Calculated properties

crystal & system & method & remark & result \\
\hline
aluminium nitride (AlN) & vacancy–Ge complex (Va_N–Ge_Al), total magnetization (μB): 1 for q = -1, 0 for q = -2, metastable minimum for q = -1 & HSE06 + one-dimensional multiphonon theory & one charge is never the lowest (negative U); other routes probably dominate; depends on where the coupling is taken; such values missed their lab check badly, and real capture can be far faster & direct non-radiative multiphonon capture cross-section for electrons at 300 K, defect initially in charge state -1 2.8e-20 cm²; direct non-radiative multiphonon capture cross-section for electrons at 150 K, defect initially in charge state -1 5e-21 cm²; direct non-radiative multiphonon capture cross-section for electrons at 450 K, defect initially in charge state -1 6.7e-20 cm²; direct multiphonon electron capture coefficient at 300 K for the defect in charge state -1 6e-13 cm³/s; thermal activation energy of σ_n near 300 K, electron capture at q = -1 0.06 eV \\
aqueous conversion of [Co(C2H7O7P2)(H2O)4]²⁺ (octahedral, singlet, ligand bound by 2 phosphoryl O, protonated at alcohol O and phosphoryl O ×3) to [Co(C2H7O7P2)(H2O)5]²⁺ (octahedral, singlet, ligand bound by 1 phosphoryl O, protonated at alcohol O and phosphoryl O ×3) & balanced by liquid water; ligand, in any protonation state: 1-hydroxyethane-1,1-diphosphonate & ωB97M-V/SMD//B3LYP-D4 with 12 explicit outer waters and a learned potential's vibrations & not checked against measurements; unsure by about 10 kJ/mol; a species may have a lower form & standard Gibbs free energy change at 25 °C 11.0 kJ/mol \\
NH2NH coadsorbed with EtCp on Ru(10-15) (EtCp preadsorbed at 1.8 nm⁻²) & A = 1.69 nm² & optB88-vdW//rev-vdW-DF2 & the same calculation in rev-vdW-DF2 missed its lab check on clean surfaces & reaction energy of formation from gaseous NH3 and gaseous H2 0.18 eV \\
gaseous Co(SiClF2)Cl & - & PBE0-D3(BJ)//ωB97X-D3(BJ) & a ground state's spin is unsure & ΔE(doublet − quartet) 38.9 kJ/mol \\
a-Ga-Zn-O (cation ratio Ga:Zn = 2:1) & O atom (bonded to 2 Ga and 2 Zn; 2.66 Å from the defect) at an O vacancy (charge +2; the missing O was bonded to 2 Ga and 2 Zn; nearest metals Ga at 2.1 Å, Ga at 2.3 Å, Zn at 2.4 Å, Zn at 2.7 Å and Ga at 3.6 Å) & HSE06 on r²SCAN geometries & such values missed their lab check; a learned potential made the glass & C_Q(¹⁷O) -4.12 MHz \\
amorphous In-Zn oxide (In:Zn = 1:2) & O atom (neighbours Zn at 2.00 Å (which has 3 O), In at 2.11 Å (6 O), In at 2.20 Å (6 O), Zn at 2.38 Å (4 O); 2.7 Å from the defect) at an O vacancy holding two H (charge 0; as two H on metals; the missing O was bonded to 2 In and 2 Zn; nearest metals In at 2.1 Å, Zn at 2.2 Å, Zn at 2.4 Å, In at 2.8 Å and Zn at 3.0 Å) & DFT-r2SCAN & such values missed their lab check; a learned potential made the glass; includes a lasting rearrangement of the glass & C_Q(¹⁷O) -2.39 MHz; EFG tensor asymmetry 0.70 \\
aqueous-phase conversion of [Au(C3H3O4)(OH)(H2O)2]⁺ to [Au(C3H2O4)(OH)(H2O)] with release of H2O and H⁺ & ligand, in any protonation state: malonate & r²SCAN-D4/SMD//B3LYP-D4 with 12 explicit outer waters & the same calculation in ωB97M-V/SMD missed its lab check; the method's mean absolute error on like measurements is 2.6 log units & −log K_a at 25 °C -0.4 \\
Si(100)-(2×1), with one Cl on each dimer atom & O atom (in C4H12O4Ti; bonded to C and Ti; O-C 1.40 Å, O-Ti 1.77 Å) of reacted Ti(OMe)4 (turned into C4H12ClO4Ti (with Cl from the slab, on Si)), coverage 0.85 per nm² & HSE06 ΔSCF on r²SCAN+rVV10 geometries & not checked against measurements; other products may be lower & core-level O 1s binding-energy shift (relative to O bonded to C and Ti in gaseous Ti(OMe)4) 0.12 eV \\